| Crystal | Space group | System | Functional | Result |
|---|---|---|---|---|
| ZnSe | F4̄3m | Cu_Zn substitutional defect at a 30° Shockley partial with Zn core, Burgers vector 1/6⟨112⟩, line along ⟨110⟩, glide plane (111), core structure: glide set, unreconstructed, one defect per 16.0 Å of line | r²SCAN | nearest-neighbor distance of Cu at the dislocation core, charge state -1 2.32 Å; Löwdin atomic charge of Cu at the dislocation core (defect charge state -1) 0.58 e; distance of the lowest-energy site from the dislocation core centre, charge state -1 0.2 Å; excess Voronoi volume, in the undecorated dislocation core, of the lowest-energy site for defect charge -1 14.5 % |
| SiC | P6₃mc | Cu_Si at the Si core of the basal-plane 90° Shockley partial dislocation, 4H polytype, Burgers vector 1/3⟨1-100⟩, line along ⟨11-20⟩, glide plane (0001), core structure: glide set, with the single-period reconstruction, one defect per 12.3 Å of line | r²SCAN | nearest-neighbour distance of Cu in the bulk, charge state -1 1.99 Å; Löwdin partial charge of Cu in the bulk for the -1 charge state 1.12 e; Hirshfeld moment on the Cu atom in the bulk crystal (q = -1) 0.62 Bohr magnetons |
| GaN | P6₃mc | Ga-site Cu at a c-type TSD, Burgers vector b = [0001], ξ ∥ [0001], most stable core structure found, defect spacing of 10.4 Å along the dislocation line | r²SCAN | nearest-neighbour distance of Cu in the bulk, charge state -1 1.96 Å; Löwdin partial charge of Cu in the bulk for the -1 charge state 1.23 e; Hirshfeld moment on the Cu atom in the bulk crystal (q = -1) 0.62 Bohr magnetons |